the aqueous cleavage of the Si-N bond of Si(NH2)F2-NH2 (a cluster model of silicon nitride) by water (helped by H3PO4), 3 further explicit waters, etchant at 1 mol/L, associative path | r²SCAN-D4/SMD//B3LYP-D4 (remark: this method missed its lab check) | Gibbs energy of the seventh transition state relative to the separated reactants (Si-N breaks, 25 °C): -35.5 kJ/mol | ΔG(separated reactants → product complex) at 25 °C: -103.1 kJ mol⁻¹